- W2MoC3 (No. 8): PBEsol (remark: without LO-TO splitting) top optical phonon 703 cm⁻¹
- TiV3Ru4 (No. 123): PBEsol volume 13 Å³ per atom
- RbAgH2Br4 (No. 23): PBEsol shear modulus (Hill average) 5.36 GPa, Young's modulus (Hill average) 14.00 GPa, Poisson's ratio (Hill average) 0.305, longitudinal speed of sound in a polycrystal 2.201 km/s, transverse speed of sound in a polycrystal 1.166 km/s
- Cu2HgSiSe4 (I-42m), -4.5% biaxial strain in the (001) plane: PBEsol (remark: without LO-TO splitting) top optical phonon 422 cm⁻¹
- CrHfAs2 (No. 164), +2% biaxial strain in the (0001) plane: AM05 density of states within about 0.4 eV of the Fermi level 0.512 states/eV per atom, largest spin moment on one atom 2.838 μB
- BeCu2GeTe4 (No. 121): PBEsol bulk modulus 58 GPa
- Rb2Na2SeTe (No. 99): r2SCAN mean electron mass 0.26 electron masses
- Zr4CdAg (No. 123): MACE-MPA-0 (machine-learned potential) energy of formation -0.1 eV per atom
- Al5N2PAs2 (No. 8): PET-OMat-S (machine-learned potential) shear modulus (Hill average) 56.45 GPa, Young's modulus (Hill average) 141.9 GPa, Poisson's ratio (Hill average) 0.257, Vickers hardness (empirical estimate) 8.524 GPa, longitudinal speed of sound in a polycrystal 7.111 km/s, transverse speed of sound in a polycrystal 4.068 km/s
- Sn5GeAs6 (No. 8): r2SCAN+D3(BJ) energy of formation -0.1 eV per atom
- Ga3AlN3As (P3m1): HSE06 energy of formation -0.3 eV per atom
- Al5P2AsSb2 (No. 119): HSE06 volume 24 Å³ per atom
- HfGa2 (No. 191): r2SCAN energy of formation -0.4 eV per atom
- CsSrAs (No. 129): LDA energy of formation -1.0 eV per atom
- CsKAg2O4 (C2), -1% biaxial strain in the (001) plane: SevenNet-l3i5 (machine-learned potential) energy relative to the unstrained cell 0.634 meV/atom, mean in-plane stress, positive in tension -0.439 GPa
- ScZrRuRh (No. 216): PBEsol volume 17 Å³ per atom
- 3R-MoSe2, -0.75% uniaxial strain along [11-20]: rev-vdW-DF2 calculated smallest direct gap 1.519 eV [measured: unstrained MoSe2 (P63/mmc): smallest direct gap 1.42 eV (bulk)]
- BaRaSe2 (Pmmm), 3 + 3 superlattice: r2SCAN density 5.631 g/cm³, mean distance to the nearest neighbour 3.348 Å, lattice constant a 4.767 Å, lattice constant b 6.754 Å, lattice constant c 14.32 Å, mean distance from Ra to its 6 nearest neighbours 3.400 Å
- CdZnSSe (No. 186): r2SCAN (remark: without LO-TO splitting) top optical phonon 329 cm⁻¹
- Cd4S2SeTe (No. 115): Stillinger-Weber (force field) elastic constant C44 36.11 GPa, Poisson's ratio (Hill average) 0.259, longitudinal speed of sound in a polycrystal 4.164 km/s, transverse speed of sound in a polycrystal 2.375 km/s, elastic Debye temperature 259.9 K
- BaCaCu4In2 (No. 25): SevenNet-l3i5 (machine-learned potential) energy of formation -0.2 eV per atom
- Zr4C3O (No. 65): PBEsol density of states within about 0.2 eV of the Fermi level 0.247 states/eV per atom, shear modulus (Hill average) 163.5 GPa, Young's modulus (Hill average) 397.3 GPa, Poisson's ratio (Hill average) 0.215, longitudinal speed of sound in a polycrystal 8.071 km/s, transverse speed of sound in a polycrystal 4.861 km/s
- CO2 (No. 136): rVV10 lowest optical phonon at the zone centre (negative if imaginary) 101.5 cm⁻¹
- Al7As3Sb4 (R3m): PET-MAD-S 1.6+D3(BJ) (machine-learned potential) bulk modulus 59 GPa